Calculated properties

Q: What does HSE06+BSE give for Cd1 F2 H2 Mg1 O2 (space group Pm)?
A: The EB of the lowest-lying direct exciton is 1.103 eV, the optical gap (lowest bright exciton) is 3.688 eV and the refractive index at λ = 589 nm from the Bethe–Salpeter equation is 1.662.

Q: What does HSE06+BSE give for Cs1 H4 N2 Rb1 (space group Pm) (under biaxial strain of +3% in the (001) plane)?
A: The EB of the lowest-lying direct exciton is 1.002 eV and the optical gap (lowest bright exciton) is 2.400 eV.

Q: What does HSE06+BSE give for zircon-type ScVO4 (space group I41/amd)?
A: The EB of the lowest-lying direct exciton is 0.514 eV and the refractive index at λ = 589 nm from the Bethe–Salpeter equation is 2.302.

Task: estimate the HSE06+BSE result for Al1 H1 O3 Sr2 (space group I4mm) (biaxially strained by +3% in the (110) plane, cell otherwise fixed).
Answer: EB of the lowest-lying direct exciton 0.648 eV, optical gap (lowest bright exciton) 5.040 eV and refractive index at λ = 589 nm from the Bethe–Salpeter equation 2.020

Task: estimate the HSE06+BSE result for M'-YTaO4 (space group P2/c).
Answer: EB of the lowest-lying direct exciton 1.134 eV, optical gap (lowest bright exciton) 5.499 eV and refractive index at λ = 589 nm from the Bethe–Salpeter equation 2.183

Q: What does HSE06+BSE give for Ba6 S2 Se6 Zr1 (space group I4/mmm)?
A: The EB of the lowest-lying direct exciton is 0.492 eV and the optical gap (lowest bright exciton) is 2.311 eV.

Q: What does HSE06+BSE give for C1 N2 O1 Sr2 (space group R-3m)?
A: The EB of the lowest-lying direct exciton is 0.915 eV, the optical gap (lowest bright exciton) is 4.238 eV and the refractive index at λ = 589 nm from the Bethe–Salpeter equation is 1.909.

As measured, Mg1 O4 S1 (phase not stated) has a refractive index of 1.58 (powder, filler pigment).
Q: What does HSE06+BSE give for Mg1 O4 S1 (space group I-4)?
A: The EB of the lowest-lying direct exciton is 1.974 eV and the refractive index at λ = 589 nm from the Bethe–Salpeter equation is 1.475.